When CdAlGaS$_{4}$ (I$\bar{4}$) (-2% biaxial strain in the (110) plane) is calculated with mBJ, the orientationally averaged effective hole mass (harmonic average) is 0.704 mₑ.